DFT results

r²SCAN+SOC predicts that conduction electrons in Mg1 Sb4 Te7 (P3̄m1, No. 164) (remark: The undoped crystal's own electrons and holes change the coefficient by 10 μV/K or more up to 10¹⁸ per cm³ at 300 K, up to 10¹⁹ at 600 K and up to 10¹⁹ at 900 K, and the second set's often at heavier doping and lower temperature too. Those values hang on the gap, and on giving electrons and holes the same relaxation time. r2SCAN can close a real gap. HSE06 gives these bands a gap of 0.12 eV) has a Seebeck coefficient at 300 K (doping 1e+20 per cm³) of -34 μV/K.
HSE06+SOC gives hole carriers in monoclinic CaC₂-III a Seebeck coefficient at 300 K (doping 1e+18 per cm³) of 758 μV/K, a Seebeck coefficient at 300 K (doping 1e+19 per cm³) of 560 μV/K, a Seebeck coefficient at 300 K (doping 1e+20 per cm³) of 363 μV/K and a Seebeck coefficient at 300 K (doping 1e+21 per cm³) of 178 μV/K.
HSE06+SOC gives hole carriers in Sb2 Te5 (C2/m, No. 12) a Seebeck coefficient at 300 K (doping 1e+21 per cm³) of 26 μV/K.
r²SCAN+SOC predicts that holes in In5S5Br (Pmn21) has a Seebeck coefficient at 300 K (doping 1e+21 per cm³) of 20 μV/K.
HSE06+SOC predicts that holes in Cu2ZnSiSe2S2 (Fmm2) has a Seebeck coefficient at 300 K (doping 1e+18 per cm³) of 497 μV/K, a Seebeck coefficient at 300 K (doping 1e+19 per cm³) of 304 μV/K, a Seebeck coefficient at 300 K (doping 1e+20 per cm³) of 149 μV/K and a Seebeck coefficient at 300 K (doping 1e+21 per cm³) of 80 μV/K.
HSE06+SOC predicts that hole carriers in La4 N4 O1 Sr1 (I4/m, No. 87) has a Seebeck coefficient at 300 K (doping 1e+18 per cm³) of 628 μV/K, a Seebeck coefficient at 300 K (doping 1e+19 per cm³) of 431 μV/K, a Seebeck coefficient at 300 K (doping 1e+20 per cm³) of 243 μV/K and a Seebeck coefficient at 300 K (doping 1e+21 per cm³) of 74 μV/K.
r²SCAN+SOC gives conduction electrons in As1 Cu1 Hf1 Si1 (P4/nmm, No. 129) (remark: The undoped crystal's own electrons and holes change the coefficient by 10 μV/K or more up to 10²¹ per cm³ at 300 K, up to 10²¹ at 600 K and up to 10²¹ at 900 K, and the second set's often at heavier doping and lower temperature too. Those values hang on the overlap, and on giving electrons and holes the same relaxation time. r2SCAN can close a real gap) a Seebeck coefficient at 300 K (doping 1e+18 per cm³) of -5 μV/K, a Seebeck coefficient at 300 K (doping 1e+19 per cm³) of -5 μV/K, a Seebeck coefficient at 300 K (doping 1e+20 per cm³) of -5 μV/K and a Seebeck coefficient at 300 K (doping 1e+21 per cm³) of -3 μV/K.
HSE06+SOC predicts that conduction electrons in nevskite (BiSe) (P3̄m1, No. 164) has a Seebeck coefficient at 300 K (doping 1e+21 per cm³) of -21 μV/K.
HSE06+SOC predicts that hole carriers in Sb4 Si1 Te7 (P3̄m1, No. 164) has a Seebeck coefficient at 300 K (doping 1e+21 per cm³) of 6 μV/K.
HSE06+SOC predicts that hole carriers in 1:2 ordered perovskite Ba₃ZnTa₂O₉ has a Seebeck coefficient at 300 K (doping 1e+18 per cm³) of 753 μV/K, a Seebeck coefficient at 300 K (doping 1e+19 per cm³) of 555 μV/K, a Seebeck coefficient at 300 K (doping 1e+20 per cm³) of 359 μV/K and a Seebeck coefficient at 300 K (doping 1e+21 per cm³) of 176 μV/K.
HSE06+SOC predicts that conduction electrons in 10H-ZnS has a Seebeck coefficient at 300 K (doping 1e+18 per cm³) of -289 μV/K and a Seebeck coefficient at 300 K (doping 1e+19 per cm³) of -116 μV/K.
HSE06+SOC gives hole carriers in AlTi₄N₃ MAX phase a Seebeck coefficient at 300 K (doping 1e+18 per cm³) of 4 μV/K, a Seebeck coefficient at 300 K (doping 1e+19 per cm³) of 4 μV/K and a Seebeck coefficient at 300 K (doping 1e+21 per cm³) of 4 μV/K.
r²SCAN+SOC predicts that hole carriers in Ba3 Mg2 Sb4 (C2/m, No. 12) (remark: The undoped crystal's own electrons and holes change the coefficient by 10 μV/K or more up to 10²⁰ per cm³ at 300 K, up to 10²⁰ at 600 K and up to 10²⁰ at 900 K, and the second set's often at heavier doping and lower temperature too. Those values, of which some even have their sign reversed, hang on the overlap, and on giving electrons and holes the same relaxation time. r2SCAN can close a real gap. HSE06 gives these bands no gap) has a Seebeck coefficient at 300 K (doping 1e+21 per cm³) of 13 μV/K.
HSE06+SOC gives conduction electrons in Al12 Ca1 O19 (P6₃/mmc, No. 194) a Seebeck coefficient at 300 K (doping 1e+18 per cm³) of -383 μV/K, a Seebeck coefficient at 300 K (doping 1e+19 per cm³) of -194 μV/K and a Seebeck coefficient at 300 K (doping 1e+20 per cm³) of -59 μV/K.
HSE06+SOC predicts that holes in Rb3(B12H12)Cl (R-3m) (remark: The holes are so heavy that they may hop rather than move in bands, which the calculation assumes) has a Seebeck coefficient at 300 K (doping 1e+18 per cm³) of 750 μV/K, a Seebeck coefficient at 300 K (doping 1e+19 per cm³) of 551 μV/K, a Seebeck coefficient at 300 K (doping 1e+20 per cm³) of 353 μV/K and a Seebeck coefficient at 300 K (doping 1e+21 per cm³) of 159 μV/K.
HSE06+SOC predicts that electrons in LiLa2TaO6 (P21/c) has a Seebeck coefficient at 300 K (doping 1e+18 per cm³) of -574 μV/K, a Seebeck coefficient at 300 K (doping 1e+19 per cm³) of -379 μV/K, a Seebeck coefficient at 300 K (doping 1e+20 per cm³) of -203 μV/K and a Seebeck coefficient at 300 K (doping 1e+21 per cm³) of -73 μV/K.
r²SCAN+SOC predicts that hole carriers in Cu1 In3 Sb2 Te2 (P4̄m2, No. 115) (remark: The undoped crystal's own electrons and holes change the coefficient by 10 μV/K or more up to 10¹⁹ per cm³ at 300 K, up to 10¹⁹ at 600 K and up to 10²⁰ at 900 K, and the second set's often at heavier doping and lower temperature too. Those values, of which some even have their sign reversed, hang on the gap, and on giving electrons and holes the same relaxation time. r2SCAN usually makes a gap too narrow) has a Seebeck coefficient at 300 K (doping 1e+18 per cm³) of 9 μV/K.
HSE06+SOC predicts that holes in Y4SnTe4 (C2/m) has a Seebeck coefficient at 300 K (doping 1e+20 per cm³) of -1 μV/K.
HSE06+SOC predicts that conduction electrons in Ca1 Mg1 Te2 (R3̄m, No. 166) has a Seebeck coefficient at 300 K (doping 1e+18 per cm³) of -452 μV/K, a Seebeck coefficient at 300 K (doping 1e+19 per cm³) of -259 μV/K, a Seebeck coefficient at 300 K (doping 1e+20 per cm³) of -104 μV/K and a Seebeck coefficient at 300 K (doping 1e+21 per cm³) of -47 μV/K.
r²SCAN+SOC predicts that conduction electrons in C2 W1 Y1 (Pnma, No. 62) (remark: The undoped crystal's own electrons and holes change the coefficient by 10 μV/K or more up to 10²¹ per cm³ at 300 K, up to 10²¹ at 600 K and up to 10²¹ at 900 K, and the second set's often at heavier doping and lower temperature too. Those values, of which some even have their sign reversed, hang on the overlap, and on giving electrons and holes the same relaxation time. r2SCAN can close a real gap. HSE06 gives these bands no gap) has a Seebeck coefficient at 300 K (doping 1e+18 per cm³) of -1 μV/K and a Seebeck coefficient at 300 K (doping 1e+19 per cm³) of -1 μV/K.
r²SCAN+SOC predicts that electrons in Ca3Al2Ge2 (Immm) (remark: The undoped crystal's own electrons and holes change the coefficient by 10 μV/K or more up to 10²¹ per cm³ at 300 K, up to 10²¹ at 600 K and up to 10²¹ at 900 K, and the second set's often at heavier doping and lower temperature too. Those values, of which some even have their sign reversed, hang on the overlap, and on giving electrons and holes the same relaxation time. r2SCAN can close a real gap. HSE06 gives these bands no gap) has a Seebeck coefficient at 300 K (doping 1e+21 per cm³) of 1 μV/K.
HSE06+SOC predicts that hole carriers in La2 O4 (C2/m, No. 12) has a Seebeck coefficient at 300 K (doping 1e+18 per cm³) of 743 μV/K, a Seebeck coefficient at 300 K (doping 1e+19 per cm³) of 545 μV/K, a Seebeck coefficient at 300 K (doping 1e+20 per cm³) of 349 μV/K and a Seebeck coefficient at 300 K (doping 1e+21 per cm³) of 170 μV/K.
HSE06+SOC predicts that holes in BiScS3 (R3c) has a Seebeck coefficient at 300 K (doping 1e+18 per cm³) of 598 μV/K, a Seebeck coefficient at 300 K (doping 1e+19 per cm³) of 400 μV/K, a Seebeck coefficient at 300 K (doping 1e+20 per cm³) of 209 μV/K and a Seebeck coefficient at 300 K (doping 1e+21 per cm³) of 53 μV/K.
r²SCAN+SOC gives conduction electrons in As2 Ge3 Te6 (R3̄m, No. 166) (remark: The undoped crystal's own electrons and holes change the coefficient by 10 μV/K or more up to 10¹⁸ per cm³ at 300 K, up to 10²⁰ at 600 K and up to 10²⁰ at 900 K, and the second set's often at heavier doping and lower temperature too. Those values, of which some even have their sign reversed, hang on the gap, and on giving electrons and holes the same relaxation time. r2SCAN usually makes a gap too narrow) a Seebeck coefficient at 300 K (doping 1e+18 per cm³) of -145 μV/K, a Seebeck coefficient at 300 K (doping 1e+19 per cm³) of -246 μV/K, a Seebeck coefficient at 300 K (doping 1e+20 per cm³) of -115 μV/K and a Seebeck coefficient at 300 K (doping 1e+21 per cm³) of -69 μV/K.
HSE06+SOC gives holes in Bi2Ge3Se6 (R3m) a Seebeck coefficient at 300 K (doping 1e+21 per cm³) of 6 μV/K.
HSE06+SOC predicts that hole carriers in Bi1 Lu1 O4 (C2/c, No. 15) has a Seebeck coefficient at 300 K (doping 1e+18 per cm³) of 668 μV/K, a Seebeck coefficient at 300 K (doping 1e+19 per cm³) of 470 μV/K, a Seebeck coefficient at 300 K (doping 1e+20 per cm³) of 277 μV/K and a Seebeck coefficient at 300 K (doping 1e+21 per cm³) of 114 μV/K.
HSE06+SOC predicts that hole carriers in Ca3 N2 (R3̄c, No. 167) has a Seebeck coefficient at 300 K (doping 1e+18 per cm³) of 754 μV/K, a Seebeck coefficient at 300 K (doping 1e+19 per cm³) of 556 μV/K, a Seebeck coefficient at 300 K (doping 1e+20 per cm³) of 358 μV/K and a Seebeck coefficient at 300 K (doping 1e+21 per cm³) of 168 μV/K.
HSE06+SOC gives hole carriers in moissanite-6H (SiC) a Seebeck coefficient at 300 K (doping 1e+18 per cm³) of 606 μV/K, a Seebeck coefficient at 300 K (doping 1e+19 per cm³) of 408 μV/K and a Seebeck coefficient at 300 K (doping 1e+20 per cm³) of 215 μV/K.
HSE06+SOC gives hole carriers in Ga1 In1 O7 Zn4 (P6₃/mmc, No. 194) a Seebeck coefficient at 300 K (doping 1e+18 per cm³) of 675 μV/K, a Seebeck coefficient at 300 K (doping 1e+19 per cm³) of 477 μV/K, a Seebeck coefficient at 300 K (doping 1e+20 per cm³) of 283 μV/K and a Seebeck coefficient at 300 K (doping 1e+21 per cm³) of 102 μV/K.
HSE06+SOC predicts that conduction electrons in Ti₂InC MAX phase has a Seebeck coefficient at 300 K (doping 1e+18 per cm³) of 8 μV/K, a Seebeck coefficient at 300 K (doping 1e+19 per cm³) of 8 μV/K and a Seebeck coefficient at 300 K (doping 1e+20 per cm³) of 8 μV/K.
HSE06+SOC gives conduction electrons in 6H-ZnSe (P6₃mc, No. 186) a Seebeck coefficient at 300 K (doping 1e+20 per cm³) of -23 μV/K.
HSE06+SOC gives hole carriers in 2-MnP₄ a Seebeck coefficient at 300 K (doping 1e+18 per cm³) of 622 μV/K, a Seebeck coefficient at 300 K (doping 1e+19 per cm³) of 425 μV/K, a Seebeck coefficient at 300 K (doping 1e+20 per cm³) of 242 μV/K and a Seebeck coefficient at 300 K (doping 1e+21 per cm³) of 100 μV/K.